{"formula": "ordered Sc0.5In0.5N", "sg": "R-3m, rhombohedral", "case": "scandium-site hafnium (Hf_Sc), 1 of 7 replaced", "xc": "PBE", "remark": "doubtful", "ΔE_sub [eV]": 0.89}